Task: estimate the r2SCAN result for Y2MnPt4Al3 (space group P-4m2).
Answer: orbital-resolved DOS at EF for Y 4d (eV⁻¹ per Y atom) 0.87, orbital-resolved DOS at EF for Mn 3d (eV⁻¹ per Mn atom) 0.56, orbital-resolved DOS at EF for Pt 5d (eV⁻¹ per Pt atom) 0.20 and orbital-resolved DOS at EF for Al 3p (eV⁻¹ per Al atom) 0.42

Q: What does r2SCAN give for Ba2Pd2Cu15 (space group R-3m)?
A: The formation enthalpy is 0.0 eV per atom.

Task: estimate the r²SCAN+rVV10 result for Ba2NdInS5 (space group Cmc21).
Answer: ⟨q_Bader⟩(Ba) 1.49 e, ⟨q_Bader⟩(Nd) 1.93 e, ⟨q_Bader⟩(In) 1.30 e and ⟨q_Bader⟩(S) -1.24 e

Q: What does r²SCAN+rVV10 give for Rb3Ag2CaBr9 (space group P-3m1)?
A: The g(EF) is 0.26 per eV per atom.